Relaxed structures from a DFT study of one Br atom on free-standing monolayer 1H-MoS2 with two S vacancies, one in each face and as close as they can be

They can include metastable forms, forms that only their symmetry keeps from distorting, and reference structures, such as a clean host or a free molecule. Many lattices were held, and may come from another functional. Learned potentials proposed many of the starting structures, and made any amorphous part.

A sheet (1 Br, 27 Mo and 52 S atoms, net moment 1 μB), relaxed in r2SCAN+rVV10:
80
Lattice="14.2902 8.2505 0 -14.2902 8.2505 0 0 0 17" pbc="T T F"
S -4.745 2.744 6.746
S 4.738 2.736 6.729
S -6.364 5.502 6.721
S -3.167 5.479 6.733
S 3.157 5.469 6.725
S 6.361 5.502 6.713
S -1.584 8.242 6.723
S 1.583 8.24 6.721
S 4.765 8.247 6.71
S -7.976 8.251 6.724
S -4.766 8.254 6.71
S 7.973 8.257 6.729
S -6.346 11.009 6.713
S -3.154 11.028 6.729
S 0.004 11.02 6.747
S 3.161 11.019 6.733
S 6.346 11.009 6.723
S 1.52 2.636 6.812
S -1.545 2.665 6.813
S -0.003 5.45 6.759
S 9.575 5.529 6.751
S -11.247 8.249 6.812
S 11.241 8.282 6.834
S -1.497 13.846 6.834
S 1.536 13.831 6.813
S 4.718 13.774 6.759
Mo 3.166 3.648 8.305
Mo -6.354 3.671 8.285
Mo -3.174 3.668 8.322
Mo 6.348 3.665 8.27
Mo -7.949 6.421 8.288
Mo -4.768 6.42 8.273
Mo -1.59 6.412 8.292
Mo 1.585 6.406 8.288
Mo 4.761 6.408 8.267
Mo 7.948 6.42 8.283
Mo -9.549 9.169 8.305
Mo -6.361 9.17 8.267
Mo -3.176 9.172 8.272
Mo 0.001 9.163 8.285
Mo 3.176 9.163 8.273
Mo 6.355 9.166 8.272
Mo 9.536 9.174 8.319
Mo -4.756 11.925 8.283
Mo -1.578 11.923 8.319
Mo 1.59 11.92 8.322
Mo 4.757 11.919 8.292
Mo 1.518 0.876 8.433
Mo -0.006 3.64 8.363
Mo 11.142 6.433 8.353
Mo 3.149 14.676 8.363
Mo -1.553 0.958 8.474
Mo 0.053 14.679 8.474
S 4.774 2.756 9.846
S -6.352 5.508 9.838
S 3.183 5.501 9.841
S 6.349 5.498 9.828
S 1.594 8.247 9.838
S 4.766 8.241 9.826
S 7.925 8.249 9.846
S -7.935 8.257 9.841
S -4.771 8.258 9.825
S -1.595 8.253 9.839
S -6.354 11 9.827
S -3.184 10.99 9.846
S 6.35 10.994 9.838
S -4.783 2.763 9.862
S 1.615 2.757 9.917
S -9.509 5.492 9.87
S -3.191 5.523 9.851
S 0.001 5.52 9.87
S 9.515 5.494 9.861
S -11.095 8.271 9.917
S 11.071 8.259 9.927
S 0 10.978 9.862
S 3.187 10.977 9.852
S -1.603 13.71 9.926
S -1.627 2.807 9.951
S 1.617 13.69 9.951
Br 14.274 8.242 10.29

A sheet (1 Br, 27 Mo and 52 S atoms, net moment 1 μB), relaxed in r2SCAN+rVV10:
80
Lattice="14.2902 8.2505 0 -14.2902 8.2505 0 0 0 17" pbc="T T F"
S -1.564 2.62 5.7
S 1.521 2.62 5.703
S -0.02 5.449 5.701
S -6.38 5.488 5.7
S -3.187 5.453 5.7
S 3.146 5.455 5.699
S 6.337 5.486 5.702
S -11.263 8.248 5.7
S -7.995 8.243 5.702
S -4.786 8.234 5.702
S -1.609 8.227 5.699
S 1.567 8.225 5.701
S 4.743 8.235 5.702
S 7.95 8.24 5.7
S 11.22 8.253 5.701
S -9.559 10.977 5.701
S -6.367 10.989 5.702
S -3.176 11.007 5.699
S -0.021 10.995 5.697
S 3.134 11.006 5.698
S 6.324 10.988 5.7
S 9.516 10.979 5.698
S -4.751 13.754 5.703
S -1.531 13.831 5.699
S 1.49 13.829 5.7
S 4.71 13.752 5.702
Mo -3.178 3.608 7.256
Mo -0.025 3.594 7.257
Mo 3.14 3.615 7.26
Mo -7.98 6.408 7.256
Mo -4.779 6.391 7.255
Mo -1.605 6.383 7.254
Mo 1.564 6.379 7.257
Mo 4.737 6.393 7.256
Mo 7.938 6.408 7.256
Mo -12.893 9.048 7.254
Mo 12.848 9.058 7.256
Mo -9.598 9.155 7.258
Mo -6.385 9.152 7.256
Mo -3.191 9.161 7.255
Mo -0.021 9.152 7.255
Mo 3.149 9.161 7.256
Mo 6.343 9.152 7.255
Mo 9.554 9.155 7.255
Mo -7.962 11.899 7.258
Mo -4.768 11.914 7.256
Mo -1.582 11.939 7.254
Mo 1.541 11.938 7.254
Mo 4.726 11.913 7.255
Mo 7.919 11.901 7.255
Mo -3.139 14.683 7.255
Mo 3.1 14.679 7.256
Mo -0.021 14.835 7.255
S -1.565 2.62 8.812
S 1.524 2.619 8.776
S -6.38 5.487 8.811
S -3.187 5.455 8.811
S -0.024 5.45 8.811
S 3.149 5.459 8.814
S 6.337 5.488 8.812
S -11.259 8.246 8.811
S -7.993 8.241 8.813
S -4.785 8.234 8.809
S -1.608 8.228 8.811
S 1.566 8.226 8.812
S 4.744 8.236 8.81
S 7.95 8.241 8.812
S 11.219 8.252 8.81
S -9.557 10.977 8.817
S -6.364 10.988 8.812
S -3.174 11.008 8.811
S -0.021 10.996 8.812
S 3.133 11.008 8.812
S 6.324 10.989 8.811
S 9.515 10.978 8.813
S -4.75 13.754 8.808
S -1.53 13.831 8.809
S 1.491 13.828 8.809
S 4.711 13.751 8.809
Br 1.553 3.117 11.303
